LAK + Landauer transport predicts that Sn at the Σ3 (112)[1-10] coherent twin boundary in bcc Mo (replacing Mo, 8.22 solute atoms per nm²) (remark: the same calculation in r2SCAN missed its lab check on pure metals' clean boundaries; the solute changed the boundary's structure; may not be converged) has a specific resistance added to the clean boundary's of 0.578 fΩ m², a specific resistance of 1.25 fΩ m², a mean electron reflection probability of 59.1 % and a Landauer conductance per area of 0.4712 ×10¹⁵ S/m².

LAK + Landauer transport gives S at the Σ3(111)[1-10] coherent twin boundary in fcc Ir (replacing Ir, 1.3 solute atoms per nm²) (remark: the same calculation in r2SCAN missed its lab check on pure metals' clean boundaries; may not be converged) a specific resistance added to the clean boundary's of 0.121 fΩ m², a specific resistance of 0.221 fΩ m², a mean electron reflection probability of 29.1 % and a Landauer conductance per area of 1.318 ×10¹⁵ S/m².

r2SCAN + Landauer transport predicts that S at the (10-11)[1-210] symmetric tilt grain boundary in hcp Ru (replacing Ru, 7.6 solute atoms per nm²) (remark: this method missed its lab check on pure metals' clean boundaries; the solute changed the boundary's structure; may not be converged) has a specific resistance added to the clean boundary's of 0.512 fΩ m², a specific resistance of 0.796 fΩ m², a mean electron reflection probability of 56.4 % and a Landauer conductance per area of 0.7083 ×10¹⁵ S/m².

LAK + Landauer transport predicts that Si at the Σ5 (210)[001] symmetric tilt grain boundary in fcc Cu (substituting for Cu, 3.5 solute atoms per nm²) (remark: the same calculation in r2SCAN missed its lab check on pure metals' clean boundaries; the solute changed the boundary's structure; may not be converged) has a specific resistance added to the clean boundary's of 0.248 fΩ m², a specific resistance of 0.393 fΩ m², a mean electron reflection probability of 31.2 % and a Landauer conductance per area of 0.7943 ×10¹⁵ S/m².

r2SCAN + Landauer transport gives NiAl (CsCl structure) Σ3 (112)[1-10] STGB containing Ag substituted for Ni (segregant areal density 1.24 nm^-2) (remark: this method missed its lab check on pure metals' clean boundaries; may not be converged) a specific resistance added to the clean boundary's of 0.004 fΩ m², a specific resistance of 0.295 fΩ m², a mean electron reflection probability of 23.6 % and a Landauer conductance per area of 0.8003 ×10¹⁵ S/m².

LAK + Landauer transport predicts that a RuAl bicrystal (CsCl structure type) with Ru atoms replaced by Al at its Σ9 (221)[1-10] symmetric tilt boundary (segregant areal density 3.75 nm^-2) (remark: the same calculation in r2SCAN missed its lab check on pure metals' clean boundaries; may not be converged) has a specific resistance added to the clean boundary's of 1.05 fΩ m², a specific resistance of 1.95 fΩ m², a mean electron reflection probability of 72.8 % and a Landauer conductance per area of 0.3738 ×10¹⁵ S/m².

PBEsol + Landauer transport gives Ag segregated at the fcc Rh Σ5 (210)[001] symmetric tilt GB (replacing Rh, 1.24 solute atoms per nm²) (remark: the same calculation in r2SCAN missed its lab check on pure metals' clean boundaries; may not be converged) a specific resistance added to the clean boundary's of 0.040 fΩ m², a specific resistance of 0.357 fΩ m², a mean electron reflection probability of 45.5 % and a Landauer conductance per area of 1.275 ×10¹⁵ S/m².